Simulation summary

| compound | system | method | remark | ¹⁷O quadrupolar coupling constant C_Q [MHz] |
|---|---|---|---|---|
| a-InGaZnO4 cooled at a rate of 3 × 10¹² K/s | O atom (bonded to 1 Ga and 2 Zn at 1.86 to 1.90 Å), defect-free, quenched sample 4 | r²SCAN with semicore states | such values missed their lab check; a learned potential made the glass | 4.04 |